Calculated properties

the reaction Rh(acac)(cod)* → Rh(CH3C(O)CHC(CH2)O)(cod)* + H* on Rh(111) precovered with 3.8 NH per nm² (1.57 nm² cell, acac: acetylacetonate, cod: 1,5-cyclooctadiene) was studied in RPBE//rev-vdW-DF2 (remark: the barrier may be too high, as the path starts above the reactants' lowest state; the reactant is unbound in this method, so this means little), where its activation barrier from the adsorbed reactant equals 0.87 eV.
trigonal IrGe₄ [P3₁21] (structure optimized with r2SCAN) was studied in GGA-PBEsol, where its mean Fermi velocity equals 3.45 ×10⁵ m/s.
Within LAK on r²SCAN geometries, GaN (space group P6_3mc) doped with 6.1×10²⁰ cm⁻³ of Si replacing 1.39% of the Ga atoms (neutral dopants in a periodic supercell, undoped r2SCAN lattice parameters, without SOC) (remark: not checked against measurements) is found to have a band velocity relative to the undoped band's (corrected for the array's band folding, at the Fermi surface) of 1, a spectral weight kept by the unfolded band (at the Fermi surface) of 99 %, a share of the band on Si (at the Fermi surface) of 0.4 % and a share of the band on the replaced atom before doping (at the Fermi surface) of 0.5 %.
SnClI⁻ formation by electron attachment to gas-phase SnCl₂I with loss of a neutral chlorine atom was studied in r²SCAN-D4//ωB97X-D3(BJ) (remark: not checked against measurements), where its thermochemical threshold energy at 0 K equals 0.34 eV.